Computed values

| formula | case | method | remark | result |
|---|---|---|---|---|
| gas-phase dissociation InMe(OH)⁻ → InMe + OH⁻ | - | ωB97M-V//ωB97X-D3(BJ) | not checked against measurements | dissociation energy at 0 K 2.38 eV |
| hydroxylated (0001) slab of hexagonal La<sub>2</sub>O<sub>3</sub> (OH coverage: 10.0 nm⁻²) | C atom (in CH3O3S; bonded to 3 H and S) of the adsorbed product of the step OH* + MeSO3H → O3SMe* + H2O, at a coverage of 0.83/nm² | PBEsol ΔSCF on r2SCAN+rVV10 geometries | its lab check passed, but had no case like this; one of several forms of this termination; the surface is metastable, as it has a lower form; the product may have lower forms; a little less sure, as it converged slowly | C 1s core-level binding energy (CLBE, from the surface's pre-adsorption vacuum level, aligned to one measured peak) 290.14 eV |
| gaseous RuCl2Br⁺ | triplet, cation of: bromodichlororuthenium | ωB97M-V//ωB97X-D3(BJ) | the singlet is spin-contaminated, so the true gap is probably about twice this; a ground state's spin is unsure | ΔE<sub>elec</sub>(singlet − triplet) 0.34 eV |
| chlorinated monoclinic HfO2(-111), with 2.3 terminal Cl and 6.9 bridging Cl per nm² | one impact of a neutral 25 eV Ar atom, incident along the normal, aimed at a point 0.1 Å from the highest atom, which is Cl, on a line that passes 0.07 Å from Cl 2.1 Å above the top and 0.70 Å from Hf 0.2 Å below the top, slab at 0 K, depths below the host's highest atom, negative above it | r2SCAN molecular dynamics | one trajectory, not a mean | potential energy gain after 78.6 fs 13.86 eV; potential energy gain after 115.4 fs 14.09 eV; potential energy gain after 154.4 fs 13.17 eV; potential energy gain after 193.4 fs 14.21 eV; potential energy gain after 235.4 fs 11.94 eV; potential energy gain after 319.4 fs 10.69 eV |